## CoSi in P2₁3, no. 198, nitrogen atoms inserted at random interstitial positions, concentration of 3.1 per 100 lattice sites, magnetic moments initialized parallel
LDA on PBEsol geometries results
Fermi-level DOS per atom: 0.23 states/(eV atom)

## TaAs in I4₁md, no. 109, free-standing (001) slab, 0.59 nm thick,, 4-atomic-layer slab, asymmetric termination, ordered N adsorption on the Ta-terminated top side at a coverage of 8.4 × 10¹⁴ atoms/cm²
r2SCAN results
electronic density of states D(E_F) per atom of the conducting material: 0.991 states/(eV atom)

## Cu₂Al₃ in P-3m1, no. 164, random distribution of Cu on the Al sublattice, 10% of Al sites, equivalent to 6.0 per 100 total lattice sites
LDA on PBEsol geometries results
Fermi-level DOS per atom: 0.25 states/(eV atom)

## ZrSi2 in Cmcm, free-standing 1.32 nm diameter [001] nanowire, 30 atoms per repeat, as Zr10Si20
PBEsol on rescaled r²SCAN geometries results
Fermi-level DOS per atom: 0.413 states/(eV atom)